Computed values

Crystal & Symmetry & Case & Theory & Theoretical band gap E_g [eV] \\
\hline
ReMoS4 & - & isolated sheet, -0.8% in-plane biaxial strain & PW91+SOC & 0.00 \\
GaB5N4As2 & P3m1 & at 8 GPa & rev-vdW-DF2 & 0.00 \\
Zn2Cd3S3Se2 & R3m & uniaxial strain ε = -4.5% along [1-100] & mBJ & 2.47 \\
Mn2CsP2 & I4/mmm & (001) in-plane biaxial strain of -0.8% & DFT-PBEsol & 0.00 \\
Al2NP & R3m & +2% uniaxial strain along [1-100] & DFT-PBE & 0.00 \\
In2GaAlO6 & Cm & +1.12% shear strain between [100] and [010] & DFT-PBEsol & 2.01 \\
GeSiN2O & Cc & - & B3LYP & 5.78 \\
Cd5SSe2Te2 & R3m & (0001) in-plane biaxial strain of -3% & DFT-PBEsol & 0.00 \\